Simulation summary

Crystal  System  Method  Remark  Result
pristine W(110)  reaction MoO2Cl2 → MoO2Cl* + Cl* at a full inhibitor layer of pyridine (bound by pyridine → C5H4N* + ½ H2; 4.7 per nm²), 1.48 nm² cell, gas at 10 Pa  transition-state theory on r2SCAN+rVV10  not checked against measurements; from a constrained structure, not a true saddle; the adsorbed precursor is ionized, so this holds only at about one per cell; the inhibitors move aside, over an unknown barrier; the top may be a constrained point on the way into the layer; with estimated vibrations  log10 of the prefactor of the reaction from the adsorbed state in s⁻¹ at 400 °C 12.0; log10 of the first-order rate constant for reaction of the adsorbed species, in s⁻¹, at 400 °C 3.8
pristine Ru(0001)  reaction Ta(NMe2)5 → Ta(NMe2)4* + NMe2* (Ta(NMe2)5 = pentakis(dimethylamido)tantalum) at a full inhibitor layer of bis(dimethylamino)dimethylsilane (bound by SiMe2(NMe2)2 → SiC6H17N2* + ½ H2; 1.9 per nm²), 1.57 nm² cell, gas at 10 Pa  transition-state theory on r2SCAN+rVV10  not checked against measurements; an unconfirmed saddle; the inhibitors move aside, over an unknown barrier; with estimated vibrations  log10 of the prefactor of the reaction from the adsorbed state in s⁻¹ at 250 °C 9.0; log10 of the first-order rate constant for reaction of the adsorbed species, in s⁻¹, at 250 °C -13.9
amorphous Si3N4 with 4.3 NH2 and 4.3 NH per nm²  reaction Mo(CO)6 → MoC6O6(NH2)* (in which the surface's Si-N bond parts, with what it took from the surface in brackets) at a full inhibitor layer of butylamine (bound by BuNH2 → C4H11N*; 1.7 per nm²), 1.16 nm² cell, gas at 10 Pa  transition-state theory on r2SCAN+rVV10  not checked against measurements; its edge-sharing tetrahedra may be unusually reactive; one patch of a glass that a learned potential made; the slab has a lower form; with estimated vibrations  log10 of the prefactor of the reaction from the adsorbed state in s⁻¹ at 250 °C 10.1; log10 of the first-order rate constant for reaction of the adsorbed species, in s⁻¹, at 250 °C 0.3
O-Mo(NtBu)2(NMe2)* on amorphous SiO2 (4.1 OH nm⁻²) formed from (tBuN)2(NMe2)2Mo and O-H* by HNMe2 elimination  reaction Mo(NtBu)2(NMe2)* + H2 → MoH(NtBu)(NHtBu)(NMe2)*, 1.45 nm² cell, gas at 10 Pa  transition-state theory on r2SCAN+rVV10  not checked against measurements; one patch of a glass that a learned potential made; the slab has a lower form; with estimated vibrations  log10 of the prefactor of the reaction from the adsorbed state in s⁻¹ at 250 °C 10.2; log10 of the first-order rate constant for reaction of the adsorbed species, in s⁻¹, at 250 °C -3.3
a-HfO2 with an OH site density of 6.7 sites/nm²  reaction O-H* + Hf(NMe2)4 → O-Hf(NMe2)3* + HNMe2 (Hf(NMe2)4 = tetrakis(dimethylamido)hafnium) at a full inhibitor layer of methanethiol (bound by MeSH + OH* → CH3S* + H2O; 3.3 per nm²), less one molecule per cell,, 1.19 nm² cell, gas at 10 Pa  transition-state theory on r2SCAN+rVV10  not checked against measurements; one patch of a glass that a learned potential made; with estimated vibrations  log10 of the prefactor of the reaction from the adsorbed state in s⁻¹ at 250 °C 12.2; log10 of the first-order rate constant for reaction of the adsorbed species, in s⁻¹, at 250 °C 12.8; log10 of the reactive sticking probability at 250 °C 0.0
clean TiN (100) facet  reaction [C2H3O2]* + Ru(chd)(CO)3 → [C2H3O2]Ru(chd)(CO)2* + CO (Ru(chd)(CO)3 = tricarbonyl(1,3-cyclohexadiene)ruthenium) at a full inhibitor layer of acetic acid (bound by AcOH → C2H3O2* + ½ H2; 5.6 per nm²), 1.78 nm² cell, gas at 10 Pa  transition-state theory on r2SCAN+rVV10  not checked against measurements; from a constrained structure, not a true saddle; its electronic state is in doubt; with estimated vibrations  log10 of the prefactor of the reaction from the adsorbed state in s⁻¹ at 250 °C 11.3; log10 of the first-order rate constant for reaction of the adsorbed species, in s⁻¹, at 250 °C -27.3
Si(100)-2×1:Cl, with a single Cl on every dimer atom  reaction Si2H6 → SiH2(SiH3)* + H* (opening one of the surface's Si-Si bonds), 1.18 nm² cell, gas at 10 Pa  transition-state theory on r2SCAN+rVV10  this method missed its lab check on sticking probabilities; a higher saddle may lie on the way; a lower, reacted state exists; with estimated vibrations  log10 of the prefactor of the reaction from the adsorbed state in s⁻¹ at 250 °C 11.1; log10 of the first-order rate constant for reaction of the adsorbed species, in s⁻¹, at 250 °C -9.4
a-Al2O3 with an OH site density of 7.2 sites/nm²  reaction WOCl4 → WOCl3* + Cl* (with one of the surface's O pulled off it and onto the W in the product's settled form), 1.11 nm² cell, gas at 10 Pa  transition-state theory on r2SCAN+rVV10  this method missed its lab check on sticking probabilities; a higher saddle may lie on the way; includes a surface proton's move; one patch of a glass that a learned potential made; other bonds change too; the slab has a lower form; with estimated vibrations  log10 of the prefactor of the reaction from the adsorbed state in s⁻¹ at 250 °C 12.3; log10 of the first-order rate constant for reaction of the adsorbed species, in s⁻¹, at 250 °C 6.4
a-Ta2O5 with an OH site density of 4.7 sites/nm²  reaction O-[C4H12NSi]* + Ru(EtCp)2 → O-Ru(EtCp)* + [C4H12NSi]EtCp (Ru(EtCp)2 = bis(ethylcyclopentadienyl)ruthenium) at a full inhibitor layer of bis(dimethylamino)dimethylsilane (bound by SiMe2(NMe2)2 + H* → SiC4H12N* + C2H7N; 3.1 per nm²), less one molecule per cell,, 1.27 nm² cell, gas at 10 Pa  transition-state theory on r2SCAN+rVV10  not checked against measurements; from a constrained structure, not a true saddle; one patch of a glass that a learned potential made; the slab has a lower form; with estimated vibrations  log10 of the prefactor of the reaction from the adsorbed state in s⁻¹ at 250 °C 12.0; log10 of the first-order rate constant for reaction of the adsorbed species, in s⁻¹, at 250 °C -35.7
pristine Cu(111)  reaction Ru(tmm)(CO)3 → Ru(CO)3* + tmm* (Ru(tmm)(CO)3 = tricarbonyl(trimethylenemethane)ruthenium) at a full inhibitor layer of 1-octanethiol (bound by OctSH → C8H17S* + ½ H2; 6.1 per nm²), 1.48 nm² cell, gas at 10 Pa  transition-state theory on r2SCAN+rVV10  not checked against measurements; from a constrained structure, not a true saddle; the inhibitors move aside, over an unknown barrier; with estimated vibrations  log10 of the prefactor of the reaction from the adsorbed state in s⁻¹ at 250 °C 13.3; log10 of the first-order rate constant for reaction of the adsorbed species, in s⁻¹, at 250 °C -69.4
OH-terminated a-MoO3 (4.1 OH/nm²) as a model for molybdenum native oxide  reaction O-H* + HfCp2Me2 → O-Hf(C5H5)2Me* + CH4 (HfCp2Me2 = bis(cyclopentadienyl)dimethylhafnium), 1.46 nm² cell, gas at 10 Pa  transition-state theory on r2SCAN+rVV10  this method missed its lab check on sticking probabilities; an upper limit; from a constrained structure, not a true saddle; one patch of a glass that a learned potential made; with estimated vibrations  log10 of the prefactor of the reaction from the adsorbed state in s⁻¹ at 250 °C 12.3; log10 of the first-order rate constant for reaction of the adsorbed species, in s⁻¹, at 250 °C 5.7
a-TiO2 with an OH site density of 4.1 sites/nm²  reaction EtOH → OEt* + H* (by O-H scission; EtOH = ethanol), 1.46 nm² cell, gas at 10 Pa  transition-state theory on r2SCAN+rVV10  this method missed its lab check on sticking probabilities; one patch of a glass that a learned potential made; the saddle may be that of another motion; with estimated vibrations  log10 of the prefactor of the reaction from the adsorbed state in s⁻¹ at 250 °C 14.0; log10 of the first-order rate constant for reaction of the adsorbed species, in s⁻¹, at 250 °C 7.6
pristine Mo(110)  reaction Mo(CO)6 → Mo(CO)5* + CO* at a full inhibitor layer of 1-octanethiol (bound by OctSH → C8H17S* + ½ H2; 5.9 per nm²), 1.54 nm² cell, gas at 10 Pa  transition-state theory on r2SCAN+rVV10  not checked against measurements; from a constrained structure, not a true saddle; the inhibitors move aside, over an unknown barrier; the top may be a constrained point on the way into the layer; with estimated vibrations  log10 of the prefactor of the reaction from the adsorbed state in s⁻¹ at 250 °C 12.1; log10 of the first-order rate constant for reaction of the adsorbed species, in s⁻¹, at 250 °C -49.1